Relaxed structures from a DFT study of P on Sb's site in Al4Sb3As (P-43m)

They can include metastable forms and reference structures, such as a clean host or a free molecule. Learned potentials proposed many of the starting structures, and made any amorphous part.

A periodic cell (Al24As6PSb17), relaxed in r2SCAN+rVV10:
48
Lattice="-6.0351 -6.0351 6.0351 -6.0351 6.0351 6.0351 -6.0351 0 -12.0703" pbc="T T T"
Sb -9.014 0.043 -9.052
Al -7.37 1.591 -7.622
Al -10.601 -1.426 -7.489
As -6.036 0.064 -6.102
Sb -9.019 3.011 -6.066
As -12.068 -5.974 -5.98
Sb -9.085 -3.025 -6.016
As -12.072 -0.06 -5.985
Al -7.482 -1.41 -4.649
Al -10.607 1.436 -4.608
Al -4.594 1.461 -4.599
Al -10.731 -4.445 -4.458
Al -13.403 -1.586 -4.455
P -12.069 -3.017 -3.022
Sb -15.053 -0.049 -3.021
Sb -9.086 -0.05 -3.027
Sb -3.017 0.011 -3.022
Sb -12.07 3.012 -3.024
Sb -6.054 3.019 -3.008
Al -10.735 -1.584 -1.589
Al -4.591 -1.461 -1.469
Al -7.507 1.419 -1.453
Al -10.621 4.594 -1.453
Al -16.656 -1.411 -1.399
Al -13.531 1.435 -1.437
Sb -9.089 -3.016 -0.054
As -12.067 -0.059 -0.058
As -6.035 -0.006 -0.01
Sb -9.056 3.012 -0.003
Al -7.495 -1.462 1.413
Al -13.537 -1.427 1.442
Al -1.447 -1.44 1.443
Al -10.625 1.406 1.411
Al -4.593 1.451 1.451
Al -7.479 4.574 1.46
Sb -6.017 -3.016 2.999
Sb -15.124 0.04 3.004
Sb -9.052 -0.023 3.013
Sb -12.077 3.017 2.962
Sb -6.032 3.016 3.063
Al -7.473 -4.575 4.592
Al -10.609 -1.463 4.613
Al -13.512 1.449 4.575
Al -7.479 1.405 4.618
As -12.07 -0.006 6.036
Sb -9.051 3.013 6.03
Sb -9.015 -3.016 6.08
Al -10.598 1.42 7.481

A periodic cell (Al24As6PSb17, charge +2), relaxed in r2SCAN+rVV10 with forces of up to 0.14 eV/Å left:
48
Lattice="-6.0351 -6.0351 6.0351 -6.0351 6.0351 6.0351 -6.0351 0 -12.0703" pbc="T T T"
Sb -8.989 0.082 -9.07
Al -10.543 -1.431 -7.533
Al -7.276 1.426 -7.525
Sb -9.005 -3.032 -6.08
As -11.979 0.043 -6.096
Sb -8.974 3.026 -6.102
As -6.094 -0.027 -5.914
Al -10.802 -4.498 -4.837
Al -10.559 1.472 -4.604
Al -7.524 -1.491 -4.509
Al -4.652 1.504 -4.55
Sb -12.049 3.044 -3.064
Sb -9.125 -0.058 -2.998
Sb -15.064 -0.005 -3.011
Sb -3.085 0.018 -3.027
Sb -6.165 3.101 -2.987
P -11.484 -3.639 -2.759
Al -10.604 -1.686 -1.523
Al -4.605 -1.467 -1.454
Al -13.449 1.429 -1.498
Al -7.543 1.421 -1.438
Al -10.743 4.583 -1.351
As -12.042 -0.08 -0.094
As -6.03 0.013 -0.019
Sb -9.077 3.029 -0.01
Sb -9.018 -2.989 0.12
Al -1.474 -1.443 1.435
Al -13.58 -1.326 1.401
Al -10.626 1.403 1.407
Al -4.596 1.458 1.436
Al -7.533 4.612 1.443
Al -7.448 -1.382 1.489
Sb -5.995 -2.992 3.005
Sb -9.064 0.013 3.032
Sb -12.071 2.959 3.012
Sb -6.056 3.034 2.97
Sb -15.378 0.264 3.212
Al -7.471 -4.598 4.495
Al -4.576 4.537 4.539
Al -10.634 -1.437 4.593
Al -7.485 1.484 4.561
Al -13.488 1.505 4.694
As -6.086 5.979 5.942
Sb -9.024 -3.064 5.994
Sb -9.058 3.017 6.03
As -12.076 -0.016 6.06
Al -7.648 -1.204 7.196
Al -10.621 1.449 7.464

A periodic cell (Al48As12PSb35), relaxed in r2SCAN+rVV10:
96
Lattice="6.0351 12.0703 6.0351 6.0351 6.0351 -12.0703 -6.0351 12.0703 -6.0351" pbc="T T T"
Al 1.337 19.696 -16.525
Sb 0.003 15.093 -15.088
Sb 2.979 18.152 -15.088
Al 4.602 13.494 -13.494
Al 1.454 16.667 -13.518
Al 4.587 19.553 -13.514
Al 4.562 25.567 -13.518
As 0.005 12.073 -12.065
Sb -3.008 15.093 -12.073
Sb 3.025 15.086 -12.07
As 0.002 18.16 -12.125
Sb 2.987 21.129 -12.109
As 6.038 6.093 -12.012
Sb 3.055 9.063 -12.031
As 6.037 12.023 -12.019
Al -1.435 16.692 -10.657
Al 1.468 13.507 -10.614
Al 4.595 16.66 -10.623
Al 1.452 19.559 -10.634
Al 4.572 22.694 -10.64
Al 7.482 25.592 -10.619
Al 4.702 10.496 -10.489
Sb 3.063 6.082 -9.053
Sb 0.009 9.057 -9.052
P 6.037 9.057 -9.053
Sb 3.057 12.033 -9.055
Sb -0.007 15.092 -9.053
Sb 6.04 15.083 -9.051
Sb 3.019 18.107 -9.057
Sb 6.04 21.128 -9.052
Sb 3.019 24.141 -9.057
Sb 9.017 12.029 -9.049
Al 4.703 7.624 -7.62
Al 7.375 10.492 -7.619
Al 1.449 10.637 -7.479
Al -1.477 13.53 -7.465
Al 4.588 13.514 -7.485
Al 1.448 16.664 -7.484
Al 7.483 16.662 -7.486
Al 4.586 19.559 -7.486
Al 10.622 19.561 -7.473
Al 1.448 22.697 -7.486
Al 7.502 22.698 -7.466
Al 4.593 25.592 -7.488
Sb 3.06 9.056 -6.081
As 6.042 12.018 -6.092
As 0.011 6.038 -6.047
Sb -3.018 9.057 -6.03
As -0.006 12.078 -6.03
Sb -3.054 15.092 -5.994
Sb 3.022 15.088 -6.038
Sb 9.054 15.088 -6.036
As 0.006 18.116 -6.03
As 6.037 18.109 -6.038
Sb 3.02 21.128 -6.031
Al 1.473 7.496 -4.616
Al -1.473 10.648 -4.578
Al 4.59 10.628 -4.6
Al 1.448 13.526 -4.587
Al 7.483 13.488 -4.627
Al -1.448 16.669 -4.593
Al 4.591 16.662 -4.591
Al 10.621 16.668 -4.589
Al 1.448 19.571 -4.574
Al 7.489 19.556 -4.595
Al 4.588 22.701 -4.581
Sb 0.003 3.021 -3.013
Sb -3.009 6.035 -3.015
Sb 3.025 6.039 -3.022
Sb 0.003 9.051 -3.021
Sb 6.039 9.056 -3.024
Sb 3.028 12.076 -3.022
Sb -0.002 15.09 -3.016
Sb 6.063 15.089 -3.039
Sb 3.022 18.108 -3.017
Sb -0.012 21.128 -2.991
Sb 3.006 24.141 -3.009
Al 4.593 7.49 -1.452
Al 1.456 10.625 -1.453
Al 4.603 13.532 -1.457
Al 7.515 16.679 -1.463
Al 4.59 19.564 -1.451
Al 1.454 4.596 -1.445
Al 1.449 16.662 -1.449
Al 1.434 22.724 -1.408
Sb 3.024 9.053 0.001
As 0.009 12.07 0
As 6.04 12.075 0
Sb 3.029 15.092 -0.004
As -0.001 18.104 0.001
Al 1.454 7.48 1.446
Al 1.455 13.526 1.445
Al 7.485 13.53 1.447
Al 4.598 16.666 1.443
Al 4.591 10.628 1.451
Sb 3.022 12.076 3.021

A periodic cell (Al24As6PSb17), relaxed in HSE06:
48
Lattice="-6.0351 -6.0351 6.0351 -6.0351 6.0351 6.0351 -6.0351 0 -12.0703" pbc="T T T"
Sb -9.014 0.044 -9.052
Al -7.374 1.593 -7.625
Al -10.598 -1.429 -7.492
As -6.036 0.064 -6.102
Sb -9.019 3.011 -6.066
As -12.068 -5.974 -5.98
Sb -9.085 -3.025 -6.016
As -12.072 -0.06 -5.985
Al -7.485 -1.413 -4.646
Al -10.604 1.439 -4.605
Al -4.59 1.464 -4.596
Al -10.728 -4.442 -4.455
Al -13.406 -1.589 -4.451
P -12.069 -3.017 -3.022
Sb -15.053 -0.049 -3.02
Sb -9.086 -0.049 -3.026
Sb -3.017 0.012 -3.022
Sb -12.07 3.012 -3.024
Sb -6.054 3.019 -3.008
Al -10.731 -1.587 -1.592
Al -4.587 -1.464 -1.473
Al -7.511 1.422 -1.456
Al -10.618 4.591 -1.457
Al -16.653 -1.414 -1.402
Al -13.534 1.438 -1.441
Sb -9.089 -3.015 -0.054
As -12.067 -0.059 -0.058
As -6.035 -0.006 -0.01
Sb -9.056 3.012 -0.003
Al -7.498 -1.465 1.416
Al -13.54 -1.43 1.446
Al -1.45 -1.443 1.446
Al -10.621 1.408 1.415
Al -4.589 1.454 1.454
Al -7.482 4.571 1.463
Sb -6.017 -3.016 2.999
Sb -15.124 0.041 3.004
Sb -9.052 -0.023 3.013
Sb -12.077 3.017 2.962
Sb -6.031 3.016 3.063
Al -7.477 -4.572 4.588
Al -10.606 -1.466 4.61
Al -7.483 1.408 4.615
Al -13.515 1.452 4.572
As -12.07 -0.006 6.036
Sb -9.051 3.013 6.03
Sb -9.015 -3.015 6.079
Al -10.594 1.422 7.484

A periodic cell (Al24As6PSb17, charge +2), relaxed in HSE06 with forces of up to 0.15 eV/Å left:
48
Lattice="-6.0351 -6.0351 6.0351 -6.0351 6.0351 6.0351 -6.0351 0 -12.0703" pbc="T T T"
Sb -8.987 0.075 -9.067
Al -10.545 -1.439 -7.539
Al -7.278 1.415 -7.524
Sb -9.002 -3.026 -6.078
As -11.975 0.049 -6.103
Sb -8.975 3.019 -6.107
As -6.087 -0.029 -5.911
Al -10.794 -4.495 -4.837
Al -10.56 1.477 -4.597
Al -7.524 -1.493 -4.506
Al -4.648 1.507 -4.544
Sb -12.054 3.044 -3.058
Sb -9.122 -0.056 -2.999
Sb -15.067 0.002 -3.009
Sb -3.083 0.015 -3.026
Sb -6.165 3.105 -2.986
P -11.47 -3.653 -2.75
Al -10.588 -1.689 -1.517
Al -4.605 -1.468 -1.455
Al -13.454 1.432 -1.493
Al -7.546 1.428 -1.437
Al -10.742 4.576 -1.35
As -12.038 -0.078 -0.094
As -6.033 0.016 -0.018
Sb -9.079 3.029 -0.005
Sb -9.018 -2.997 0.12
Al -1.477 -1.45 1.435
Al -13.575 -1.343 1.385
Al -10.625 1.409 1.414
Al -4.595 1.457 1.444
Al -7.533 4.608 1.446
Al -7.452 -1.388 1.487
Sb -5.997 -2.995 2.998
Sb -9.064 0.012 3.028
Sb -12.071 2.964 3.014
Sb -6.058 3.033 2.975
Sb -15.373 0.266 3.229
Al -7.475 -4.592 4.493
Al -4.574 4.538 4.539
Al -10.633 -1.434 4.589
Al -7.493 1.484 4.558
Al -13.486 1.512 4.696
As -6.087 5.981 5.944
Sb -9.037 -3.067 5.988
Sb -9.057 3.019 6.024
As -12.075 -0.015 6.06
Al -7.679 -1.178 7.165
Al -10.615 1.454 7.46

A periodic cell (Al24As6PSb17), relaxed in DD-RSH-CAM:
48
Lattice="-6.0351 -6.0351 6.0351 -6.0351 6.0351 6.0351 -6.0351 0 -12.0703" pbc="T T T"
Sb -9.014 0.044 -9.052
Al -7.373 1.592 -7.625
Al -10.598 -1.428 -7.491
As -6.036 0.064 -6.102
Sb -9.019 3.011 -6.066
As -12.068 -5.974 -5.98
Sb -9.085 -3.025 -6.016
As -12.072 -0.06 -5.985
Al -7.485 -1.413 -4.646
Al -10.604 1.438 -4.605
Al -4.591 1.463 -4.596
Al -10.729 -4.443 -4.455
Al -13.405 -1.588 -4.452
P -12.069 -3.017 -3.022
Sb -15.053 -0.049 -3.021
Sb -9.086 -0.049 -3.027
Sb -3.017 0.012 -3.022
Sb -12.07 3.012 -3.024
Sb -6.054 3.019 -3.008
Al -10.732 -1.586 -1.592
Al -4.588 -1.463 -1.472
Al -7.51 1.421 -1.456
Al -10.619 4.592 -1.456
Al -16.653 -1.413 -1.402
Al -13.533 1.437 -1.44
Sb -9.089 -3.015 -0.054
As -12.067 -0.059 -0.058
As -6.035 -0.006 -0.01
Sb -9.056 3.012 -0.003
Al -7.497 -1.464 1.416
Al -13.539 -1.429 1.445
Al -1.449 -1.442 1.445
Al -10.622 1.408 1.414
Al -4.59 1.453 1.454
Al -7.482 4.572 1.462
Sb -6.017 -3.016 2.999
Sb -15.124 0.041 3.004
Sb -9.052 -0.023 3.013
Sb -12.077 3.017 2.962
Sb -6.031 3.016 3.063
Al -7.476 -4.573 4.589
Al -10.607 -1.465 4.61
Al -7.482 1.407 4.615
Al -13.515 1.451 4.573
As -12.07 -0.006 6.036
Sb -9.051 3.013 6.03
Sb -9.015 -3.015 6.079
Al -10.595 1.421 7.483

A periodic cell (Al24As6PSb17, charge +2), relaxed in DD-RSH-CAM:
48
Lattice="-6.0351 -6.0351 6.0351 -6.0351 6.0351 6.0351 -6.0351 0 -12.0703" pbc="T T T"
Sb -8.989 0.083 -9.07
Al -10.541 -1.434 -7.536
Al -7.279 1.428 -7.528
Sb -9.005 -3.032 -6.08
As -11.979 0.043 -6.096
Sb -8.974 3.027 -6.102
As -6.094 -0.027 -5.914
Al -10.799 -4.496 -4.834
Al -10.556 1.474 -4.601
Al -7.527 -1.493 -4.506
Al -4.65 1.506 -4.547
Sb -12.049 3.044 -3.064
Sb -9.125 -0.058 -2.998
Sb -15.064 -0.004 -3.011
Sb -3.085 0.018 -3.027
Sb -6.165 3.101 -2.986
P -11.484 -3.639 -2.758
Al -10.602 -1.688 -1.526
Al -4.602 -1.47 -1.457
Al -13.452 1.431 -1.5
Al -7.546 1.423 -1.44
Al -10.741 4.58 -1.354
As -12.042 -0.08 -0.094
As -6.03 0.013 -0.019
Sb -9.077 3.029 -0.01
Sb -9.018 -2.989 0.12
Al -1.477 -1.445 1.438
Al -13.583 -1.329 1.404
Al -10.623 1.405 1.41
Al -4.593 1.46 1.439
Al -7.536 4.61 1.446
Al -7.45 -1.385 1.492
Sb -5.995 -2.992 3.005
Sb -9.064 0.013 3.032
Sb -12.07 2.959 3.012
Sb -6.056 3.034 2.97
Sb -15.378 0.265 3.213
Al -7.474 -4.596 4.493
Al -4.573 4.535 4.536
Al -10.632 -1.44 4.59
Al -7.488 1.486 4.558
Al -13.491 1.507 4.692
As -6.086 5.978 5.942
Sb -9.024 -3.064 5.994
Sb -9.058 3.018 6.03
As -12.076 -0.016 6.06
Al -7.65 -1.206 7.199
Al -10.618 1.451 7.467
